When a single Pb adatom on clean GaN(10-10) is calculated with rev-vdW-DF2 (remark: the same calculation in r2SCAN+rVV10 missed its lab check on metal adatoms), the E_ad, free-atom reference (negative for exothermic adsorption) is -2.697 eV.
When a lone Co adatom on two epitaxial Ni monolayers strained to the in-plane lattice of the underlying Cu(100) is calculated with DFT-PBEsol (remark: the same calculation in r2SCAN+rVV10 missed its lab check on metal adatoms; the added element's arrangement is assumed), the E_ad, free-atom reference (negative for exothermic adsorption) is -4.873 eV.